GGA-PBE run on ordered Hf₀.₇₅Ti₀.₂₅O₂ (#21), biaxial ε∥ = +2%, (001) plane finished: E_strain = 6.036 meV/atom, direction-averaged in-plane stress σip (positive for tension) = 3.752 GPa
PET-OMAD-S (machine-learned potential) run on YScInN3 (P3m1), -3% uniaxial strain along [0001], other dimensions held finished: E_strain = 11.85 meV/atom, stress along the uniaxial loading direction (positive for tension) = -9.949 GPa
PET-OMat-S (machine-learned potential) run on PdPtCo2O4 (C2/m), +2% uniaxial strain along [001] finished: E_strain = 3.034 meV/atom, stress along the uniaxial loading direction (positive for tension) = 4.560 GPa
GGA-PBEsol run on cubic barium metastannate, +2% biaxial strain in (111), no Poisson relaxation finished: E_strain = 11.79 meV/atom, direction-averaged in-plane stress σip (positive for tension) = 6.646 GPa
GGA-PBEsol run on InGaN2 (Cm), -1.5% uniaxial strain along [010], other dimensions held finished: E_strain = 2.552 meV/atom, stress along the uniaxial loading direction (positive for tension) = -3.963 GPa
PET-OMat-S (machine-learned potential) run on ordered Sn₀.₃₇₅Si₀.₆₂₅ (#15), uniaxial [100] strain of -2.4% finished: E_strain = 5.044 meV/atom, stress along the uniaxial loading direction (positive for tension) = -2.659 GPa
PET-MAD-S 1.6 (machine-learned potential) run on Pb₂SnTiO₆ (#87), biaxial ε∥ = -2%, (100) plane finished: E_strain = 10.17 meV/atom, direction-averaged in-plane stress σip (positive for tension) = -6.586 GPa
r²SCAN run on WTiO₄ (#65), biaxial ε∥ = +1%, (010) plane (remark: doubtful: it includes the strain energy of another functional's geometry) finished: E_strain = 10.10 meV/atom
PET-OMAD-S (machine-learned potential) run on C54 titanium disilicide (#70), under uniaxial strain of +2.4% in the [100] direction, other dimensions fixed finished: E_strain = 7.141 meV/atom, stress along the uniaxial loading direction (positive for tension) = 6.709 GPa
GGA-PBE run on In4AsPSb2 (Pm), -2% uniaxial strain along [100] finished: E_strain = 1.616 meV/atom, stress along the uniaxial loading direction (positive for tension) = -0.788 GPa
rev-vdW-DF2 run on ordered VW₀.₅Mo₀.₅Te₄ (#25), biaxial ε∥ = +0.75%, (010) plane finished: E_strain = 1.157 meV/atom, direction-averaged in-plane stress σip (positive for tension) = 1.017 GPa
SevenNet-l3i5 (machine-learned potential) run on Co4GeSi3 (P21), +2.4% uniaxial strain along [010] finished: E_strain = 3.677 meV/atom, stress along the uniaxial loading direction (positive for tension) = 4.120 GPa